Calculated properties

formula, symmetry, system, method, remark, calculated band gap narrowing [eV], valence band edge relative to the perfect crystal's [eV], conduction band edge relative to the perfect crystal's [eV]
CdSe, P63mc, "I1 stacking fault on (0001), repeated every 53 Å", DFT (r2SCAN), not checked against measurements, 0.006, 0.001, -0.006